Computed values

m-HfO2, Ba_Hf-W_Hf pair, charge -2, spin 1, about C1 symmetry, nucleus: O with 2 Hf at 2.05 to 2.07 Å and 1 W at 2.08 Å, 2.08 Å from the atom with the most spin by HSE06 → integrated p spin density inside the atomic PAW sphere 0.016 electrons
the aqueous cleavage of the Si-N bond of Si(CH3)2(NH2)-NHSiH3 (a cluster model of SiCN) by HF with H3PO4, 3 further explicit waters, etchant at 1 mol/L, its parts already together, associative path by PBE0-D3(BJ)/SMD//B3LYP-D4 (remark: this method missed its lab check; the vibrations don't confirm a saddle) → Gibbs energy ΔG of the Si–N bond-breaking transition state TS3 at 25 °C referenced to infinitely separated reactants -25.4 kJ/mol